Simulation summary

At the r2SCAN meta-GGA level, the B_Ge defect (site 2 of 2) in R8 Ge (1 in every 32 substituted) shows a unit-cell edge length a of 9.749 angstrom, a length of lattice vector c of 5.899 angstrom, an average nearest-neighbor distance at the 4-coordinate dopant site of 2.162 angstrom and a change in cell volume per atom of -3.054 %.
According to HSE06 hybrid DFT, a (112̄0) slab of AgBiS₂ (space group R3̄m) (6.2 Å slab) has an EA of 4.26 eV.